| formula | case | functional | remark | Arrhenius activation energy of the reaction from the adsorbed state (250 °C) [eV] | log10 of the rate constant of the reaction from the adsorbed state in s⁻¹ (250 °C) |
|---|---|---|---|---|---|
| hydroxylated monoclinic ZrO2(-111), with 4.5 bridging OH per nm² | reaction O-H* + SiMe2(NMe2)2 → O-SiMe2(NMe2)* + HNMe2 (SiMe2(NMe2)2 = bis(dimethylamino)dimethylsilane), 1.33 nm² cell, gas at 10 Pa | transition-state theory on optB88-vdW//r2SCAN+rVV10 | r2SCAN+rVV10 missed its lab check on sticking probabilities; includes a rearrangement of the surface | 0.87 | 5.2 |